Computed values

## hcp-Ru Σ7 (0001) twist GB with Co at the boundary, on Ru sites, solute coverage 0.75 atoms/nm²
r2SCAN results
smallest distance between an cobalt atom and any ruthenium atom: 2.43 Å
expansion normal to the boundary relative to the clean boundary: -0.01 Å